the reactant complex of the gas-phase oxygen transfer RhCp + N2O → RhOCp + N2 (triplet electronic state) was studied in ωB97X-D3(BJ), where its N-O distance (bond that the reaction breaks) equals 1.18 Å, its N-O Mayer bond order (bond that the reaction breaks) equals 1.83, its Rh-O distance (bond that the reaction forms) equals 4.35 Å and its Rh-O Mayer bond order (bond that the reaction forms) equals 0.03.
Within ωB97X-D3(BJ), the reactant complex of the gas-phase oxygen transfer PtCl2(CO) + N2O → PtOCl2(CO) + N2 (singlet) is found to have a N-O distance (bond that the reaction breaks) of 1.21 Å, a N-O Mayer bond order (bond that the reaction breaks) of 1.41, a Pt-O distance (bond that the reaction forms) of 2.19 Å and a Pt-O Mayer bond order (bond that the reaction forms) of 0.24.
Within ωB97X-D3(BJ), gaseous FNO⁻ (doublet, much stretched, anion of: nitrosyl fluoride) is found to have a N-O distance of 1.174 Å, a N-F distance of 1.955 Å and a F-N-O angle of 107 degrees.